First-principles data

FeRuBi2O6 (R3, No. 146), shear strain of +6.75% between the [1-100] and [0001] directions; HSE03 (remark: doubtful); net magnetic moment μ: 0.40 Bohr magnetons per atom
ReMoSe4 (P-6m2, No. 187); SCAN; net magnetic moment μ: 0.00 Bohr magnetons per atom
CuCdO2 (P3m1, No. 156), +2.4% [0001] uniaxial strain, lateral dimensions fixed; RPBE+D3; net magnetic moment μ: 0.18 Bohr magnetons per atom
NiCo2Fe (P2/m, No. 10); PBEsol; net magnetic moment μ: 1.59 Bohr magnetons per atom
MoVCl6 (P-31m, No. 162), lattice fixed to that of VMoBr6; vdW-DF-cx; net magnetic moment μ: 0.46 Bohr magnetons per atom
NiCoC2 (P4/mmm, No. 123), lattice fixed to that of CoNiB2; r2SCAN; net magnetic moment μ: 0.26 Bohr magnetons per atom
TaTi3O8 (P2/m, No. 10), lattice fixed to that of Ti3VO8; r2SCAN; net magnetic moment μ: 0.06 Bohr magnetons per atom
FeIn2S4 (Fd-3m), spins alternating (001) planes; PBEsol; net magnetic moment μ: 0.00 Bohr magnetons per atom
CoRu3 (Imm2, No. 44), uniaxial strain ε = +1.5% along [010]; PBE+rVV10L; net magnetic moment μ: 0.17 Bohr magnetons per atom
CaFe2Se4 (Fd-3m); PBE (remark: not the ground state); net magnetic moment μ: 0.29 Bohr magnetons per atom
CuTi (P4/mmm, No. 123); LDA; net magnetic moment μ: 0.21 Bohr magnetons per atom
MoMnCN (P-6m2, No. 187); PBEsol; net magnetic moment μ: 0.42 Bohr magnetons per atom
VCoS2Br2, freestanding sheet, +2.25% in-plane biaxial strain; PBE+U; net magnetic moment μ: 0.33 Bohr magnetons per atom
B2 FeCo (Pm-3m, No. 221); LDA; net magnetic moment μ: 2.13 Bohr magnetons per atom; vs experimental value: saturation moment per atom 2.4 μB (nearly complete atomic order)
WVS3Se (P3m1, No. 156), lattice fixed to that of TaWS3Se; LDA; net magnetic moment μ: 0.00 Bohr magnetons per atom
Li2IrO3 (C2/m), +3% uniaxial strain along [001]; PBEsol; net magnetic moment μ: 0.17 Bohr magnetons per atom
CrBaO2 (P4/mmm, No. 123), -3% biaxial strain parallel to (001), zero out-of-plane strain; PBEsol; net magnetic moment μ: 0.00 Bohr magnetons per atom
Cs2RuCl6 (Fm-3m), +1.5% uniaxial strain along [001], other dimensions held; PBEsol; net magnetic moment μ: 0.22 Bohr magnetons per atom
MnNb4C2S4 (P2/m, No. 10), uniaxial strain ε = +3% along [100]; LDA; net magnetic moment μ: 0.14 Bohr magnetons per atom
NiCo6Fe2Si3 (I4/mmm, No. 139), uniaxial strain ε = +1% along [100]; PBEsol; net magnetic moment μ: 0.99 Bohr magnetons per atom
Ni3Fe5 (C222, No. 21); LDA; net magnetic moment μ: 1.85 Bohr magnetons per atom; vs experimental value: Fe0.625Ni0.375 (alloy): saturation moment per atom 1.914 μB (2 K, mean moment, mainly fcc)
SnCoCuAg (F-43m, No. 216); PBEsol; net magnetic moment μ: 0.12 Bohr magnetons per atom
cubic RuCaO3; rSCAN; net magnetic moment μ: 0.41 Bohr magnetons per atom
K2Sb2Co2O7 (C2/m); PBE+U; net magnetic moment μ: 0.00 Bohr magnetons per atom
TaCrN2 (P4/mmm, No. 123), ferromagnetic; LDA; net magnetic moment μ: 0.56 Bohr magnetons per atom
VRu2Hf2N5 (I4/mmm, No. 139), lattice fixed to that of Hf2Ti2VN5; PW91; net magnetic moment μ: 0.08 Bohr magnetons per atom
InMn3Ti3Sb (Amm2, No. 38); optB88-vdW (remark: doubtful); net magnetic moment μ: 0.52 Bohr magnetons per atom
AlSnCoRu (P4mm, No. 99), under biaxial strain of +2% in the (001) plane; PBE; net magnetic moment μ: 0.11 Bohr magnetons per atom
VGeO4 (Cmmm); MS2; net magnetic moment μ: 0.17 Bohr magnetons per atom
SnInMn6 (P-6m2, No. 187); LDA (remark: not the ground state); net magnetic moment μ: 1.09 Bohr magnetons per atom
Co8Mo3Ti (P-4m2, No. 115), under biaxial strain of +2% in the (001) plane; PBEsol; net magnetic moment μ: 0.34 Bohr magnetons per atom
ScMn6Sn6 (P6/mmm); r2SCAN; net magnetic moment μ: 1.32 Bohr magnetons per atom